- amorphous multicomponent oxide with In, Ga and Zn cations in a mole ratio of 1:3:2, Zn atom (bonded to 4 O; 2.59 Å from the defect) at an O vacancy (charge 0; the missing O was bonded to 3 Ga; nearest metals Ga at 1.6 Å, Ga at 2.5 Å, Zn at 2.6 Å, Ga at 2.6 Å and Ga at 3.3 Å): LAK on r2SCAN geometries (remark: such values missed their lab check; a learned potential made the glass) ⁶⁷Zn C_Q 23.4 MHz